an O vacancy in amorphous InGaZnO4 of low density (5.24 g/cm³), 168-atom sample no. 2 / HISS + transition-state theory with r²SCAN prefactors (remark: a learned potential made the glass; not checked against measurements) / Ea(D) of the defect (q = +2, 100–400 °C) 1.57 eV / log10 of the diffusion pre-exponential factor D0 in cm²/s, charge state +2, 100 to 400 °C -2.1
interstitial H in amorphous In-Ga-Zn oxide (In:Ga:Zn = 2:1:2), 161-atom sample no. 2 / HSE06 + transition-state theory with r²SCAN prefactors (remark: a learned potential made the glass; the activation energy is too high, to judge by measurements) / Ea(D) of the defect (q = +1, 100–400 °C) 1.52 eV / log10 of the diffusion pre-exponential factor D0 in cm²/s, charge state +1, 100 to 400 °C -0.8
V_O in a-In-Ga-Zn-O (In:Ga:Zn = 3:1:1), simulation cell of 168 atoms, sample ID 7 / HSE06 (relaxed in HSE06) + transition-state theory with r²SCAN prefactors (remark: a learned potential made the glass; not checked against measurements; corrected for the glass's own relaxation) / Ea(D) of the defect (q = +2, 100–400 °C) 0.77 eV / log10 of the diffusion pre-exponential factor D0 in cm²/s, charge state +2, 100 to 400 °C -2.0